{"compound": "amorphous oxide with a metal composition of In:Ga:Zn = 1:3:2", "system": "Ga atom (bonded to 4 O; 3.98 Å from the defect) at interstitial H (charge -1; as H on metal; nearest metals Zn at 1.7 Å, Zn at 1.7 Å, Ga at 2.8 Å, Ga at 3.0 Å and Ga at 3.4 Å)", "method": "DFT-r2SCAN", "remark": "such values missed their lab check; a learned potential made the glass; usually not the lowest form at this charge", "NQCC C_Q for Ga-71 [MHz]": 17.6, "ηQ": 0.68}
{"compound": "Ti(NH3)I2* → Ti(NH2)(HI)I* on N/Ti-terminated TiN(100)", "method": "rev-vdW-DF2", "remark": "this method missed its lab check; only an estimate, as no saddle converged; the top lies below the separated reactants or products", "forward barrier Ea,fwd, referenced to the adsorbed reactant [eV]": 1.04}